First-principles data

CsAg₂CeCl₆ (cesium silver cerium chloride) (R3) / HSE / net moment: 0.10 μB/atom
Fe₂GaC (iron gallium carbide) (C2/m) / PBEsol+SOC (remark: not the ground state) / net moment: 0.51 μB/atom
intermetallic FePt₂Ni (P4/mmm) / r²SCAN+SOC / net moment: 1.27 μB/atom
K₂MoBr₆ (potassium molybdenum bromide) (R3̄) / r²SCAN+rVV10 / net moment: 0.22 μB/atom
intermetallic CoMo₃ (Immm), +1% [001] uniaxial strain / r²SCAN+rVV10 / net moment: 0.54 μB/atom
hexagonal gadolinium oxide, -3.6% equibiaxial strain in (101̄0), other strain components zero / TASK / net moment: 2.80 μB/atom
intermetallic MnFeIr₂ (I4̄m2) / r²SCAN / net moment: 1.50 μB/atom
intermetallic Fe₄Ag₅ (I4/mmm), cell parameters taken from Fe₄Pt₅ / LDA / net moment: 1.12 μB/atom
MnRh2Sb (Fm-3m), on the lattice of MnCo2Sb / PBEsol+SOC / net moment: 1.09 μB/atom
intermetallic MnNiIrPt (Pmmm), cell parameters taken from VNiIrPt / GGA-PBEsol / net moment: 0.90 μB/atom
intermetallic LaTi₂In₃ (P4/mmm) / PBEsol+SOC / net moment: 0.19 μB/atom
VRuPt2 (P4/mmm) / r²SCAN+rVV10 (remark: doubtful) / net moment: 0.12 μB/atom
LaTiO (lanthanum titanium oxide) (P4/nmm) / PBEsol+SOC / net moment: 0.31 μB/atom
Co₄NiPd₃Si₄ (cobalt nickel palladium silicide) (I4̄2m), cell parameters taken from Pt₄NiPd₃Si₄ / HSE / net moment: 0.49 μB/atom
antiperovskite InEr₃C / GGA-PBEsol (remark: not the ground state) / net moment: 1.72 μB/atom
MnFe2Al3 (P4/mmm) / r²SCAN+SOC / net moment: 0.55 μB/atom
intermetallic HgMnPd (P4/nmm) / PBEsol+SOC (remark: not the ground state) / net moment: 1.02 μB/atom
intermetallic FeMn₄ (I4/m) / LDA / net moment: 0.00 μB/atom
vanadium ditelluride (P3̄m1), cell parameters taken from SnTe₂ / GGA-PBEsol / net moment: 0.58 μB/atom
Ni₂Co₂GeSi (P4mm), cell parameters taken from Pd₂Ni₂GeSi / r²SCAN / net moment: 0.32 μB/atom
intermetallic VFeRhPt (Pmmm), +1% [001] uniaxial strain / r²SCAN (remark: doubtful) / net moment: 0.42 μB/atom
Sr₂ZrFeO₆ (strontium zirconium iron oxide) (Fm3̄m) / LDA+U / net moment: 0.40 μB/atom
MoN₂F₄ (P1̄), -0.8% [100] uniaxial strain / rMS-RPBEl / net moment: 0.29 μB/atom
intermetallic MnGa (P2₁3), pressurized to 15 GPa / HSE / net moment: 1.64 μB/atom